First-principles data

Q: What does PET-OMat-S (machine-learned potential) give for NiPdPt2Si4 (#6)?
A: The shear modulus (Hill average) is 59.73 GPa and the Young's modulus (Hill average) is 159.5 GPa.

Task: estimate the PET-OMat-S (machine-learned potential) result for Al2Ga3InP6 (#115).
Answer: shear modulus (Hill average) 44.95 GPa, Young's modulus (Hill average) 112.3 GPa, elastic constant C11 142.1 GPa, elastic constant C12 27.42 GPa, elastic constant C13 53.79 GPa and elastic constant C33 116.4 GPa